We ran r2SCAN+D3(BJ) on SnSiS2Se2 [C2/m] and found that its energy of formation is -0.45 eV/atom.
When Cu$_6$Hf$_3$TiZr$_2$ [Cmm2] is calculated with HSE06, the energy of formation is -0.12 eV/atom.
When In3GaSb4 [I-42m] is calculated with PET-OMat-S (machine-learned potential), the energy of formation is -0.11 eV/atom.
When Ag$_5$Hf [P4/mmm] is calculated with TM (remark: doubtful: it includes the strain energy of another functional's geometry), the energy of formation is 0.04 eV/atom.
When half-Heusler RhSbU is calculated with r2SCAN, the energy of formation is -0.73 eV/atom.
When Ba$_2$O$_2$SnTe$_2$ [P2$_1$/m] is calculated with SevenNet-0 (machine-learned potential), the energy of formation is -1.74 eV/atom.
We ran LDA on Ga3Al2SbN3As3 [P31m] (remark: doubtful: it includes the strain energy of another functional's geometry) and found that its energy of formation is -0.09 eV/atom.
When Co$_4$Cu$_3$Si [I4/mmm] is calculated with PBEsol, the energy of formation is -0.01 eV/atom.
We ran r2SCAN on ordered Ta$_3$Al$_{0.5}$Ga$_{0.5}$ [Amm2] and found that its energy of formation is -0.18 eV/atom.
We ran r2SCAN on Au$_2$Ga$_7$Sc [I4/mmm] and found that its energy of formation is -0.30 eV/atom.
When Au$_3$Pd$_3$V$_2$ [Fmmm] is calculated with HSE06, the energy of formation is -0.41 eV/atom.
When BaGa$_2$InMg [F222] is calculated with optB88-vdW (remark: doubtful: it includes the strain energy of another functional's geometry), the energy of formation is -0.49 eV/atom.
When Al$_5$IrNi$_3$Pt [P4mm] is calculated with r2SCAN, the energy of formation is -0.82 eV/atom.
We ran r2SCAN on GaO$_4$Ta [P1] and found that its energy of formation is -2.64 eV/atom.
When Al$_4$CdIr$_4$Rh$_4$Zn$_3$ [P$\bar{4}$3m] is calculated with SOGGA, the energy of formation is -0.58 eV/atom.
We ran r2SCAN on Cd$_3$Hg$_5$Se$_4$Te$_4$ [R3m] and found that its energy of formation is -0.36 eV/atom.